Relaxed structures from a DFT study of interstitial H near the interface of Al2O3 on Ge(001)

They can include metastable forms and reference structures, such as a clean host or a free molecule. Learned potentials proposed many of the starting structures, and made any amorphous part.

A periodic cell (Al52Ge96H5O90, charge -1), relaxed in r2SCAN:
243
Lattice="11.3521 0 0 0 11.3521 0 0.9681 0.4424 29.8057" pbc="T T T"
O 8.523 8.726 0.113
Ge 4.382 4.209 0.52
Ge 5.008 10.58 0.452
Ge 2.057 1.96 0.555
Ge 7.481 1.421 0.7
Ge 10.583 4.874 0.742
Ge 1.066 6.532 0.824
Ge 7.448 7.436 0.858
Ge 9.877 9.7 0.893
Ge 3.353 0.328 1.925
Ge 5.974 2.925 1.942
Ge 0.291 3.038 1.936
Ge 3.07 5.739 1.973
Ge 5.823 8.801 1.995
Ge 8.844 5.851 2.12
Ge 0.243 8.469 2.085
Ge 8.773 0.061 2.202
Ge 1.754 10.125 3.232
Ge 4.461 7.257 3.348
Ge 10.281 1.555 3.4
Ge 7.336 4.41 3.385
Ge 4.641 1.596 3.531
Ge 1.754 4.311 3.484
Ge 10.188 7.233 3.635
Ge 7.332 10.004 3.554
Ge 0.365 0.14 4.788
Ge 8.801 2.98 4.793
Ge 5.935 5.86 4.792
Ge 3.082 8.691 4.775
Ge 5.988 0.132 4.931
Ge 3.162 2.953 4.922
Ge 0.315 5.754 4.888
Ge 8.772 8.653 4.984
Ge 1.698 7.255 6.25
Ge 1.734 1.526 6.299
Ge 7.423 1.573 6.286
Ge 4.561 4.437 6.267
Ge 10.215 4.366 6.265
Ge 7.345 7.207 6.315
Ge 4.519 10.058 6.255
Ge 10.256 10.115 6.26
Ge 8.851 0.17 7.697
Ge 0.283 2.963 7.679
Ge 5.983 3.003 7.677
Ge 3.134 5.848 7.67
Ge 8.809 5.791 7.685
Ge 0.277 8.658 7.678
Ge 5.939 8.664 7.688
Ge 3.146 11.464 7.704
Ge 4.57 1.56 9.102
Ge 10.243 1.579 9.133
Ge 1.706 4.411 9.082
Ge 7.41 4.387 9.108
Ge 10.212 7.228 9.114
Ge 4.536 7.253 9.101
Ge 1.704 10.066 9.088
Ge 7.396 10.088 9.083
Ge 6.025 0.176 10.53
Ge 11.682 0.158 10.499
Ge 3.099 2.958 10.497
Ge 8.812 2.982 10.545
Ge 5.99 5.839 10.464
Ge 11.656 5.821 10.54
Ge 3.099 8.65 10.496
Ge 8.787 8.661 10.52
Ge 4.557 4.413 11.815
Ge 4.53 10.087 11.844
Ge 7.354 7.23 11.945
Ge 10.235 10.124 11.868
Ge 1.701 1.55 11.991
Ge 7.443 1.576 12.016
Ge 10.262 4.361 11.962
Ge 1.706 7.276 11.974
Ge 5.928 3.062 13.294
Ge 3.181 5.79 13.27
Ge 8.843 5.82 13.318
Ge 5.864 8.673 13.292
Ge 11.633 8.784 13.333
Ge 3.168 11.453 13.341
Ge 8.969 11.527 13.403
Ge 11.572 2.879 13.467
Ge 7.352 10.109 14.563
Ge 4.648 1.506 14.707
Ge 1.801 4.343 14.667
Ge 7.433 4.378 14.737
Ge 10.195 7.352 14.692
Ge 4.46 7.242 14.773
Ge 1.648 10.219 14.848
Ge 10.122 1.647 15.151
Ge 6.458 0.508 15.943
Ge 11.755 5.929 15.851
Ge 6.257 6.089 16.006
Ge 8.532 8.618 16.023
Ge 3.1 2.781 16.109
Ge 2.738 8.429 16.131
Ge 7.895 2.538 16.316
Ge 0.595 0.427 16.56
O 7.496 7.243 16.66
O 1.451 7.162 16.814
H 11.05 5.235 17.02
O 1.769 1.913 17.101
O 6.387 3.165 17.341
O 9.015 9.599 17.353
H 5.988 11.589 17.366
O 3.546 9.127 17.468
O 3.599 3.55 17.633
O 5.806 5.85 17.743
O 0.602 10.64 17.843
O 8.733 2.431 17.949
O 6.399 9.13 18.142
Al 5.278 4.197 18.395
Al 1.823 3.264 18.547
Al 1.075 6.816 18.604
Al 6.585 7.372 18.572
O 11.39 3.44 18.728
Al 4.729 9.152 18.704
O 1.868 5.226 18.782
Al 7.141 2.362 18.938
O 5.865 1.205 19.033
Al 8.373 9.39 18.995
Al 9.998 2.352 19.342
O 10.786 6.306 19.289
O 1.39 8.311 19.338
O 8.138 7.602 19.391
Al 11.774 9.776 19.387
O 5.059 7.679 19.623
O 6.654 3.854 19.746
O 10.102 9.162 19.738
O 4.407 4.71 19.837
O 10.978 1.074 19.899
O 4.401 10.398 19.925
Al 11.161 4.697 20.005
O 7.601 10.539 20.102
Al 5.966 11.29 20.143
O 2.418 3.046 20.224
O 8.27 1.784 20.251
Al 9.814 7.48 20.317
Al 2.75 4.942 20.352
O 9.767 3.792 20.605
O 1.306 10.625 20.758
Al 5.656 4.348 21.137
Al 3.029 10.448 21.105
O 1.044 5.05 21.23
O 3.043 6.52 21.2
Al 4.583 7.47 21.328
H 9.825 11.076 21.345
Al 11.366 0.443 21.499
Al 8.441 3.067 21.506
Al 8.255 11.576 21.509
O 5.708 6.048 21.669
O 11.171 7.433 21.725
O 6.274 0.451 21.829
Al 2.553 2.304 21.838
O 8.798 6.986 21.817
Al 1.419 6.676 21.908
O 3.412 0.643 21.998
O 3.494 8.968 22.016
O 4.62 3.243 22.066
O 6.189 8.388 22.203
O 0.843 1.836 22.347
O 7.328 4.16 22.334
Al 7.108 6.88 22.281
O 8.778 1.661 22.562
O 8.238 10.285 22.9
Al 4.942 0.66 22.963
Al 10.058 7.122 23.063
O 11.229 10.881 23.189
O 2.53 3.213 23.44
Al 6.678 9.607 23.362
O 1.669 6.742 23.594
Al 4.258 3.419 23.772
Al 3.81 9.07 23.758
O 5.111 10.393 23.763
Al 0.847 2.644 24.03
O 7.389 6.385 23.971
Al 9.715 10.257 23.951
Al 7.097 4.516 24.086
O 10.367 5.785 24.239
O 9.963 8.46 24.209
O 4.809 1.801 24.309
Al 8.849 1.817 24.272
O 10.266 2.881 24.438
O 4.418 7.621 24.439
O 5.275 4.74 24.507
Al 1.018 10.9 24.535
O 7.354 2.717 24.615
Al 12.117 5.909 24.722
O 2.582 10.018 24.661
O 7.026 8.971 25.023
O 9.043 11.574 25.036
O 1.299 1.215 25.072
O 0.859 4.219 25.176
Al 9.927 4.387 25.393
Al 4.88 6.305 25.433
Al 7.645 7.323 25.454
O 11.258 10.032 25.635
O 8.144 4.69 25.683
Al 5.171 1.441 26.039
Al 10.721 8.251 25.959
O 12.006 6.95 26.157
O 6.567 11.679 26.217
Al 7.292 3.22 26.361
Al 6.414 9.931 26.423
Al 3.217 10.128 26.389
O 3.718 0.558 26.468
O 6.32 6.763 26.521
O 9.053 7.593 26.46
Al 2.112 1.415 26.745
O 2.752 3.072 26.66
O 3.744 5.85 26.716
O 5.638 2.951 26.833
Al 8.396 11.667 26.759
O 8.479 2.129 26.995
Al 0.906 3.813 26.954
O 2.735 8.487 26.989
O 4.844 9.589 27.05
O 10.442 4.028 27.053
Al 2.129 6.806 27.276
O 1.704 10.96 27.272
O 7.929 9.948 27.407
Al 11.271 10.55 27.449
O 11.939 2.149 27.516
Al 3.452 4.319 27.616
O 9.991 11.727 27.602
O 10.715 8.883 27.693
Al 10.139 2.256 27.788
O 1.763 5.057 27.882
Al 8.993 8.632 27.986
Al 6.381 6.775 28.32
Al 3.864 8.593 28.461
O 6.262 5.148 28.937
O 7.988 7.434 28.934
H 5.509 10.545 28.909
O 2.616 1.341 29.045
O 2.541 7.291 28.987
Al 2.135 11.025 29.032
O 5.231 7.752 29.095
H 10.967 5.041 29.176
O 11.766 10.783 29.333
O 3.947 3.763 29.386
O 9.632 2.587 29.468
O 3.274 9.882 29.512
O 7.313 0.743 29.695

A periodic cell (Al52Ge96H5O90, net moment 1 μB), relaxed in r2SCAN:
243
Lattice="11.3521 0 0 0 11.3521 0 0.9681 0.4424 29.8057" pbc="T T T"
O 8.527 8.716 0.103
Ge 5.012 10.578 0.439
Ge 2.057 1.954 0.537
Ge 4.385 4.203 0.509
Ge 7.481 1.419 0.687
Ge 10.584 4.87 0.73
Ge 1.068 6.527 0.815
Ge 7.449 7.428 0.851
Ge 9.879 9.694 0.884
Ge 3.352 0.323 1.911
Ge 5.976 2.921 1.934
Ge 0.292 3.033 1.922
Ge 3.072 5.734 1.962
Ge 5.825 8.798 1.983
Ge 8.846 5.844 2.111
Ge 0.246 8.464 2.077
Ge 8.773 0.057 2.19
Ge 1.756 10.121 3.22
Ge 4.463 7.254 3.334
Ge 10.283 1.551 3.385
Ge 7.338 4.405 3.376
Ge 4.638 1.591 3.518
Ge 1.754 4.305 3.47
Ge 7.332 10.001 3.542
Ge 10.188 7.228 3.624
Ge 0.365 0.136 4.776
Ge 8.805 2.975 4.782
Ge 5.934 5.857 4.781
Ge 3.083 8.687 4.763
Ge 5.987 0.128 4.92
Ge 3.162 2.95 4.912
Ge 0.315 5.747 4.877
Ge 8.773 8.649 4.974
Ge 1.7 7.251 6.233
Ge 4.519 10.052 6.244
Ge 10.255 10.112 6.248
Ge 1.735 1.522 6.286
Ge 7.425 1.568 6.27
Ge 4.563 4.433 6.255
Ge 10.217 4.36 6.256
Ge 7.346 7.203 6.303
Ge 8.848 0.166 7.688
Ge 0.286 2.957 7.674
Ge 5.986 2.998 7.664
Ge 3.134 5.846 7.66
Ge 8.807 5.785 7.676
Ge 0.279 8.654 7.664
Ge 5.937 8.656 7.681
Ge 3.148 11.462 7.694
Ge 4.575 1.557 9.088
Ge 10.243 1.571 9.124
Ge 1.714 4.406 9.072
Ge 7.411 4.378 9.098
Ge 4.538 7.241 9.095
Ge 10.213 7.226 9.097
Ge 1.707 10.059 9.073
Ge 7.389 10.084 9.071
Ge 6.016 0.17 10.527
Ge 3.118 2.963 10.493
Ge 8.808 2.97 10.541
Ge 5.988 5.82 10.467
Ge 11.653 5.815 10.524
Ge 3.101 8.648 10.489
Ge 8.783 8.657 10.506
Ge 11.686 11.502 10.493
Ge 4.577 4.393 11.843
Ge 4.522 10.082 11.844
Ge 10.259 4.358 11.944
Ge 7.353 7.223 11.928
Ge 10.23 10.118 11.852
Ge 1.724 1.542 11.967
Ge 7.431 1.573 12.013
Ge 1.71 7.262 11.95
Ge 3.18 5.783 13.267
Ge 8.835 5.81 13.313
Ge 5.877 8.674 13.286
Ge 11.613 8.76 13.308
Ge 11.59 2.88 13.438
Ge 5.935 3.026 13.356
Ge 3.19 11.48 13.36
Ge 8.933 11.501 13.398
Ge 7.291 10.147 14.588
Ge 1.807 4.332 14.664
Ge 4.476 7.233 14.749
Ge 10.19 7.337 14.683
Ge 4.732 1.407 14.801
Ge 7.492 4.337 14.767
Ge 1.649 10.19 14.787
Ge 10.16 1.605 15.078
Ge 11.743 5.909 15.844
Ge 6.293 6.088 15.99
Ge 8.527 8.637 15.987
Ge 3.127 2.764 16.085
Ge 2.72 8.405 16.109
Ge 6.348 0.248 16.314
Ge 7.806 2.385 16.34
Ge 0.642 0.418 16.558
O 7.489 7.272 16.665
O 1.44 7.152 16.806
H 11.046 5.22 17.019
O 1.789 1.894 17.099
O 9.015 9.615 17.329
O 6.333 3.089 17.41
O 3.455 9.145 17.466
O 3.611 3.524 17.64
O 5.81 5.871 17.726
O 0.612 10.657 17.855
O 8.74 2.447 17.959
O 6.308 9.163 18.088
Al 5.27 4.26 18.398
H 5.182 1.251 18.478
Al 1.85 3.274 18.535
Al 6.591 7.427 18.535
Al 1.086 6.811 18.597
O 11.416 3.438 18.718
Al 4.658 9.125 18.676
O 1.883 5.224 18.781
Al 7.196 2.467 18.963
Al 8.483 9.409 18.992
O 5.829 1.258 19.191
Al 10.031 2.366 19.314
O 10.795 6.301 19.284
O 1.419 8.3 19.341
O 8.144 7.654 19.369
Al 11.817 9.768 19.386
O 5.056 7.688 19.618
O 6.661 3.935 19.73
O 10.15 9.156 19.734
O 10.943 1.065 19.907
O 4.406 4.717 19.852
O 4.382 10.416 19.884
Al 11.174 4.694 19.999
O 7.638 10.553 20.056
O 2.434 3.035 20.216
Al 5.987 11.155 20.191
O 8.19 1.795 20.285
Al 9.831 7.473 20.319
Al 2.75 4.942 20.363
O 9.777 3.771 20.581
O 1.312 10.636 20.753
Al 3.026 10.453 21.113
Al 5.675 4.371 21.15
O 1.05 5.044 21.229
O 3.045 6.524 21.202
Al 4.585 7.473 21.329
H 9.823 11.05 21.333
Al 11.356 0.44 21.507
Al 8.477 3.062 21.538
Al 8.273 11.573 21.526
O 5.715 6.066 21.676
O 11.174 7.426 21.719
O 6.275 0.396 21.826
Al 2.543 2.295 21.834
O 8.804 6.986 21.796
Al 1.422 6.674 21.911
O 3.425 0.645 21.987
O 3.512 8.979 22.005
O 4.669 3.234 22.064
O 6.208 8.415 22.181
O 0.841 1.837 22.339
O 7.354 4.17 22.324
Al 7.117 6.902 22.277
O 8.814 1.647 22.57
O 8.248 10.284 22.901
Al 4.943 0.653 22.972
Al 10.057 7.116 23.06
O 11.231 10.882 23.183
O 2.547 3.211 23.418
Al 6.686 9.61 23.374
O 1.673 6.749 23.592
Al 4.277 3.416 23.763
Al 3.813 9.068 23.759
O 5.113 10.39 23.767
Al 0.858 2.65 24.031
O 7.408 6.397 23.959
Al 9.727 10.252 23.971
Al 7.109 4.525 24.079
O 10.375 5.777 24.226
O 9.965 8.452 24.203
O 4.816 1.795 24.308
Al 8.861 1.816 24.288
O 10.275 2.886 24.432
O 4.433 7.611 24.408
O 5.289 4.743 24.493
Al 1.02 10.902 24.535
O 7.362 2.723 24.596
Al 12.124 5.908 24.718
O 2.581 10.015 24.652
O 7.032 8.971 25.025
O 9.042 11.57 25.038
O 1.308 1.217 25.063
O 0.879 4.217 25.164
Al 9.928 4.391 25.389
Al 4.884 6.305 25.425
Al 7.652 7.322 25.455
O 11.241 10.037 25.619
O 8.146 4.695 25.673
Al 5.172 1.437 26.043
Al 10.723 8.245 25.958
O 12.007 6.946 26.151
O 6.569 11.677 26.219
Al 7.292 3.223 26.349
Al 6.419 9.928 26.43
Al 3.217 10.124 26.386
O 3.719 0.552 26.462
O 6.322 6.761 26.511
O 9.059 7.589 26.458
Al 2.117 1.414 26.748
O 2.759 3.069 26.652
O 3.745 5.848 26.701
O 5.641 2.952 26.822
Al 8.396 11.665 26.764
Al 0.913 3.813 26.945
O 8.49 2.134 26.967
O 10.451 4.035 27.042
O 2.738 8.481 26.977
O 4.845 9.583 27.039
Al 2.132 6.803 27.271
O 1.699 10.955 27.258
O 7.935 9.945 27.407
Al 11.268 10.553 27.446
O 11.94 2.149 27.503
Al 3.459 4.318 27.608
O 9.989 11.73 27.603
O 10.721 8.884 27.684
Al 10.143 2.26 27.78
O 1.77 5.054 27.875
Al 9 8.628 27.988
Al 6.384 6.77 28.313
Al 3.866 8.588 28.454
O 6.259 5.141 28.921
O 7.991 7.426 28.927
H 5.509 10.541 28.898
O 2.617 1.338 29.021
O 2.544 7.289 28.979
Al 2.134 11.021 29.022
O 5.235 7.749 29.086
H 10.968 5.042 29.163
O 11.767 10.782 29.326
O 3.951 3.755 29.375
O 9.625 2.595 29.453
O 3.276 9.881 29.498
O 7.315 0.743 29.677

A periodic cell (Al52Ge96H5O90, charge -1), relaxed in r2SCAN:
243
Lattice="11.3521 0 0 0 11.3521 0 0.9681 0.4424 29.8057" pbc="T T T"
O 8.553 8.762 0.073
Ge 5.073 10.598 0.43
Ge 2.116 1.994 0.503
Ge 4.432 4.251 0.473
Ge 7.497 1.438 0.693
Ge 10.618 4.894 0.764
Ge 1.097 6.557 0.834
Ge 7.492 7.466 0.86
Ge 9.904 9.727 0.897
Ge 3.368 0.327 1.862
Ge 5.987 2.946 1.923
Ge 0.323 3.02 1.896
Ge 3.106 5.749 1.964
Ge 5.857 8.82 1.991
Ge 8.866 5.862 2.119
Ge 0.263 8.489 2.1
Ge 8.794 0.086 2.204
Ge 1.788 10.144 3.237
Ge 4.492 7.271 3.346
Ge 10.315 1.574 3.399
Ge 7.354 4.42 3.378
Ge 4.642 1.599 3.497
Ge 1.773 4.306 3.46
Ge 10.203 7.244 3.641
Ge 7.356 10.021 3.56
Ge 0.378 0.14 4.784
Ge 8.805 2.974 4.778
Ge 5.946 5.857 4.789
Ge 3.086 8.678 4.765
Ge 5.988 0.143 4.921
Ge 3.173 2.951 4.91
Ge 0.332 5.752 4.88
Ge 8.788 8.663 4.995
Ge 1.745 1.529 6.304
Ge 7.433 1.579 6.283
Ge 4.573 4.434 6.266
Ge 10.22 4.363 6.26
Ge 7.354 7.207 6.32
Ge 1.719 7.251 6.252
Ge 4.522 10.054 6.252
Ge 10.277 10.122 6.273
Ge 8.84 0.157 7.694
Ge 0.282 2.957 7.688
Ge 5.977 2.988 7.672
Ge 3.128 5.823 7.666
Ge 8.813 5.784 7.694
Ge 0.284 8.639 7.67
Ge 5.938 8.659 7.698
Ge 3.149 11.456 7.715
Ge 4.574 1.557 9.117
Ge 10.239 1.556 9.138
Ge 1.711 4.404 9.099
Ge 7.403 4.37 9.114
Ge 4.53 7.231 9.103
Ge 10.221 7.227 9.121
Ge 1.701 10.047 9.098
Ge 7.395 10.082 9.103
Ge 3.074 2.92 10.503
Ge 5.976 5.816 10.473
Ge 11.642 5.803 10.546
Ge 3.099 8.632 10.514
Ge 8.774 8.633 10.524
Ge 6.002 11.505 10.547
Ge 11.664 11.478 10.516
Ge 8.8 2.953 10.552
Ge 4.544 4.378 11.825
Ge 4.515 10.073 11.892
Ge 10.207 10.1 11.901
Ge 1.681 1.519 12.012
Ge 7.424 1.546 12.034
Ge 10.243 4.345 11.965
Ge 7.343 7.214 11.956
Ge 1.689 7.26 11.989
Ge 5.921 3.033 13.32
Ge 3.161 5.761 13.274
Ge 8.782 5.753 13.318
Ge 5.859 8.641 13.312
Ge 11.608 8.754 13.373
Ge 3.112 11.41 13.384
Ge 11.52 2.834 13.456
Ge 8.92 11.484 13.451
Ge 1.773 4.28 14.638
Ge 4.627 1.47 14.717
Ge 10.17 7.261 14.673
Ge 7.328 10.051 14.656
Ge 7.462 4.278 14.809
Ge 4.466 7.201 14.777
Ge 1.656 10.13 14.941
Ge 10.104 1.617 15.177
Ge 11.693 5.801 15.824
Ge 6.382 0.454 16.011
Ge 6.235 6.008 15.979
Ge 3.076 2.762 16.098
Ge 8.561 8.512 16.055
Ge 2.725 8.294 16.176
Ge 7.93 2.393 16.388
Ge 0.547 0.407 16.553
O 7.441 7.183 16.731
O 1.397 6.988 16.851
H 10.966 5.114 16.998
O 1.752 1.858 17.112
H 5.771 11.415 17.347
O 6.343 3.12 17.419
O 9.107 9.377 17.48
O 3.458 9.031 17.571
O 3.532 3.519 17.667
O 5.707 5.814 17.721
O 8.672 2.275 18.114
O 11.671 10.991 18.108
O 6.407 9.105 18.181
Al 5.198 4.188 18.397
Al 6.552 7.264 18.524
Al 1.826 3.073 18.576
Al 0.897 6.693 18.564
Al 4.721 9.131 18.709
O 1.598 5.031 18.848
Al 8.089 9.36 18.909
Al 7.019 2.429 19.003
O 11.396 2.969 19.02
O 1.117 8.256 19.218
O 5.713 1.337 19.306
O 10.665 6.134 19.334
O 8.093 7.588 19.415
Al 11.774 9.809 19.377
Al 9.83 2.17 19.558
O 5.048 7.647 19.604
O 6.605 3.985 19.758
O 4.331 4.75 19.849
O 4.446 10.375 19.944
Al 11.2 4.51 20.03
O 10.057 9.188 20.035
O 7.656 10.648 20.039
O 2.478 2.977 20.243
Al 5.977 11.318 20.234
Al 2.666 4.891 20.336
Al 9.697 7.293 20.34
O 8.059 1.885 20.398
O 10.21 0.642 20.607
O 9.755 3.705 20.698
O 1.365 10.695 20.713
H 9.825 9.601 20.884
Al 5.596 4.414 21.15
O 2.895 6.562 21.06
Al 3.107 10.472 21.127
O 1.026 4.927 21.31
Al 4.465 7.456 21.273
Al 8.424 0.356 21.417
Al 8.388 3.131 21.636
Al 11.603 0.454 21.678
O 5.588 6.108 21.747
O 11.095 7.328 21.71
O 8.724 6.911 21.833
Al 2.741 2.38 21.893
Al 1.342 6.586 21.917
O 3.483 0.642 22.034
O 3.506 8.969 22.016
O 6.331 11.549 22.006
O 4.577 3.266 22.089
O 6.274 8.505 22.122
O 0.976 1.889 22.342
Al 7.022 6.944 22.321
O 7.255 4.236 22.369
O 8.788 1.687 22.622
O 8.544 10.303 22.656
Al 4.95 0.611 23.08
Al 9.994 7.067 23.078
Al 6.789 9.828 23.148
O 11.289 10.872 23.164
O 2.586 3.246 23.51
O 1.68 6.724 23.571
Al 4.304 3.451 23.845
Al 3.865 9.064 23.776
O 5.135 10.369 23.841
O 7.395 6.438 23.985
Al 9.786 10.242 24.009
Al 0.908 2.693 24.077
Al 7.111 4.58 24.136
O 10.374 5.767 24.243
O 9.995 8.438 24.177
O 4.849 1.822 24.339
Al 8.864 1.841 24.339
O 4.452 7.584 24.369
O 10.302 2.888 24.452
O 5.306 4.771 24.548
O 7.37 2.772 24.603
O 2.605 10.023 24.646
Al 1.064 10.917 24.585
Al 12.128 5.926 24.729
O 7.161 9.116 24.855
O 9.018 11.552 25.001
O 1.332 1.235 25.072
O 0.885 4.244 25.183
Al 9.937 4.396 25.414
Al 7.664 7.461 25.407
Al 4.914 6.351 25.455
O 11.209 10.064 25.578
O 8.162 4.72 25.702
Al 10.729 8.255 25.958
Al 5.195 1.463 26.087
O 12.024 6.982 26.14
O 6.598 11.723 26.201
Al 6.447 9.966 26.308
Al 7.317 3.249 26.369
O 9.068 7.638 26.435
Al 3.254 10.148 26.387
O 3.74 0.576 26.471
O 6.353 6.889 26.483
O 2.781 3.111 26.649
O 3.77 5.893 26.714
Al 2.153 1.452 26.809
O 5.676 2.97 26.846
Al 8.411 11.669 26.764
O 8.546 2.144 26.889
O 4.89 9.582 26.931
Al 0.922 3.846 26.965
O 2.759 8.507 26.959
O 10.464 4.063 27.059
O 1.704 10.974 27.229
Al 2.144 6.841 27.284
O 7.945 9.953 27.34
O 11.951 2.177 27.495
Al 11.288 10.573 27.471
Al 3.468 4.369 27.616
O 10.006 11.743 27.584
O 10.746 8.905 27.664
Al 10.161 2.279 27.783
O 1.778 5.1 27.859
Al 9.018 8.669 27.994
Al 6.43 6.826 28.299
Al 3.885 8.601 28.442
O 2.641 1.388 28.95
O 6.303 5.186 28.868
O 8.024 7.467 28.92
H 5.6 10.515 28.896
O 2.554 7.334 28.98
Al 2.159 11.066 29.015
O 5.259 7.782 29.058
H 11.009 5.101 29.187
O 3.994 3.82 29.314
O 11.794 10.808 29.315
O 9.62 2.615 29.428
O 3.326 9.936 29.423
O 7.375 0.756 29.623
